formula	space group	system	functional	remark	highest-frequency Γ mode without LO–TO splitting [cm-1]
BaSeSO6	R3	-	HSE06+D3	without LO-TO splitting	1263
Ca3PdAs4	Immm	-	DFT-HSE06	without LO-TO splitting	265
LiCu3	Pm-3m	-	DFT-PBEsol	without LO-TO splitting	436
IrPd2NiGe2	P-4m2	-	DFT-PBEsol	without LO-TO splitting	281
CoCu2Sn2	P3m1	at 16 GPa	DFT-PBEsol	without LO-TO splitting	276
wurtsalt ZnZrN2	-	at p = 5 GPa	DFT-PBEsol	without LO-TO splitting	704
BeHg2ZnTe4	R3m	-1.2% biaxial strain in the (10-10) plane	DFT-r2SCAN	without LO-TO splitting	466
Hf2ZrS4Te2	P3m1	-	rVV10	without LO-TO splitting	300
CdHg3Te4	R3m	at p = 2 GPa	DFT-r2SCAN	without LO-TO splitting	157
Pt3HgO6	Cmmm	-	PET-OMat-S+D3(BJ) (machine-learned potential)	without LO-TO splitting	659
BaCaZn2Pb2	P-3m1	-	DFT-HSE06	without LO-TO splitting	177
Ga5P2As2Sb	R3m	-	DFT-PBEsol	without LO-TO splitting	358